1. Rb2InH2(BH4) in P21/m: r2SCAN volume 18.8 Å3/atom